Calculated properties

Formula	Symmetry	Case	Functional	Largest eigenvalue of the on-site force-constant matrix (all other atoms held fixed) [eV/Å²]	on-site IFC (intermediate axis, other atoms fixed) [eV/Å²]	Minimum principal value of the onsite force-constant tensor Φ_ii (all other atoms clamped) [eV/Å²]
alpha-Al2O3	R-3c	C on Al's site next to C on Al's site, charge +2, Ci symmetry, atom: one of the defect's two C, with 3 O as neighbours	DFT (r2SCAN)	74.2	60.7	23.7
baddeleyite-type hafnium oxide	-	Mg on the Hf site (MgHf), charge -2, C1 symmetry, atom: the defect's Mg, with 7 O as neighbours	DFT (r2SCAN)	9.13	7.34	6.27
α-quartz SiO2	P3221	C on O's site next to interstitial K, charge +2, C1 symmetry, atom: the defect's C, with 1 O, 2 Si and 1 K as neighbours	DFT (r2SCAN)	31.4	20.5	7.08
Si (silicon)	-	complex of a substitutional B atom and C at an interstitial site (B_{Si}–Cᵢ), charge 0, C2v symmetry, atom: the defect's B, with 1 C and 2 Si as neighbours	DFT (r2SCAN)	30.8	15.1	6.36
InGaZnO4	P2/m	Si on Ga's site next to interstitial O, Ga and Zn ordered in rows, charge -1, C1 symmetry, atom: the defect's O, with 1 Si, 1 Ga and 1 Zn as neighbours	DFT (r2SCAN)	40.0	18.3	6.15
β-silicon nitride	-	complex of B on the Si site and P on the Si site (BSi–PSi), charge 0, C1 symmetry, atom: the defect's P, with 4 N as neighbours	DFT (r2SCAN)	49.4	41.3	40.0
4H-silicon carbide	P6₃mc, hexagonal	complex of C on the Si site and S on the C site (CSi–SC), 4H polytype, charge 0, Cs symmetry, atom: the defect's C, with 3 C as neighbours	DFT (r2SCAN)	23.3	22.4	11.8
Cu₂O (cuprous oxide)	Pn3̄m, cubic	N on the O site (NO), charge -1, Td symmetry, atom: the defect's N, with 4 Cu as neighbours	DFT (r2SCAN)	21.7	21.7	21.5